{"compound": "Ta4Pt", "space_group": "#69", "method": "HISS", "remark": "without LO-TO splitting", "highest-frequency Γ mode without LO–TO splitting [1/cm]": 181}
{"compound": "Fr2CsRbPt2H4", "space_group": "#38", "method": "DFT-r2SCAN", "V/N [Å³/atom]": 26.5}
{"compound": "Pb3Sn2S2Se3", "space_group": "#160", "system": "-1.5% biaxial strain parallel to (11-20)", "method": "SevenNet-0 (machine-learned potential)", "energy relative to the unstrained structure [meV/atom]": 2.635, "⟨σ_∥⟩ (tension positive) [GPa]": -1.151}
{"compound": "In5Ga2N7", "space_group": "#119", "method": "DFT-HSE06", "computed direct gap E_g,dir [eV]": 0.953, "hole effective mass m_h* harmonically averaged over directions [m₀]": 0.226}
{"compound": "MnCoTe", "space_group": "F-43m", "system": "+1.5% uniaxial strain along [111]", "method": "PET-OMat-S (machine-learned potential)", "lowest zone-center optical phonon frequency (negative if imaginary) [1/cm]": 173.7}
{"compound": "tetragonal PbTiO3", "space_group": "P4mm", "method": "DFT-PBEsol", "remark": "doubtful: two programs disagree under PBEsol", "ε_s": 61.8, "experimental value": "static permittivity = 200 (ceramic, approximate)"}
{"compound": "RbCsCaH4", "space_group": "#107", "method": "DFT-PBEsol", "remark": "without LO-TO splitting", "highest-frequency Γ mode without LO–TO splitting [1/cm]": 1116}
{"compound": "FePdCu2", "space_group": "P4mm", "system": "-2% uniaxial strain along [100]", "method": "MACE-MPA-0 (machine-learned potential)", "V/N [Å³/atom]": 12.9}